Simulation summary

[GGA-PBEsol] Ba2NH (R3m), C substituting for N, 1 in 7 (remark: doubtful): computed largest E_g near the Fermi energy = 0.718 eV
[SCAN+rVV10] monoclinic Ag2CdSiSe2Te2 (C2), Zn(Ag), with 25% zinc: computed largest E_g near the Fermi energy = 0.299 eV, computed occupied-unoccupied gap = 0.000 eV
[r²SCAN+D3(BJ)] monoclinic SnZrGe2O7 (C2), neutral Sn(i), 33 atoms per supercell: computed largest E_g near the Fermi energy = 2.009 eV, computed occupied-unoccupied gap = 2.009 eV
[GGA-PBEsol] LiZrPdIn (F-43m), Hg substituting for In, 1 in 8: computed largest E_g near the Fermi energy = 0.677 eV, computed occupied-unoccupied gap = 0.000 eV
[LDA] Mg3Ga2SnO8 (Cm): computed largest E_g near the Fermi energy = 2.236 eV, computed occupied-unoccupied gap = 2.236 eV
[DD-RSH-CAM] hexagonal NaLiTe (P-62m), As(Te) (next to 6 Li and 3 Na), 1 in every 9 substituted: computed largest E_g near the Fermi energy = 2.178 eV, net spin magnetic moment per cell = 1 μ_B, largest on-site spin moment = 0.303 μ_B
[LDA] monoclinic ZrPbO4 (C2/c), H(O), 1 in every 16 substituted: computed largest E_g near the Fermi energy = 0.916 eV, computed occupied-unoccupied gap = 0.000 eV
[GGA-PBEsol] monoclinic Ag2CO3 (P2_1/m), Bi(Ag), 1 in every 12 substituted: computed largest E_g near the Fermi energy = 0.596 eV, computed occupied-unoccupied gap = 0.596 eV [lab value: undoped Ag2CO3 (monoclinic, P21/m): band gap = 2.5 eV]
[HSE] rhombohedral CdAl4P4Se (R3m), neutral Va(P) (site 2 of 4), 40 atoms per supercell (remark: doubtful): computed largest E_g near the Fermi energy = 0.831 eV, net spin magnetic moment per cell = 0.500 μ_B, largest on-site spin moment = 0.051 μ_B
[DD-r²SCANH] diamond cubic Si (Fd-3m), Pb(Si), 1 in every 54 substituted: computed largest E_g near the Fermi energy = 1.083 eV, computed occupied-unoccupied gap = 1.083 eV [lab value: undoped Si (diamond structure, Fd-3m): band gap = 1.12 eV]
[HSE] Sn5GeSi4 (Cm): computed largest E_g near the Fermi energy = 0.845 eV, computed occupied-unoccupied gap = 0.845 eV
[HSE] tetragonal AgZn2AlSe4 (I-42m), Ni(Al), 1 in every 5 substituted: computed largest E_g near the Fermi energy = 0.925 eV, computed occupied-unoccupied gap = 0.925 eV, net spin magnetic moment per cell = 3 μ_B, largest on-site spin moment = 1.608 μ_B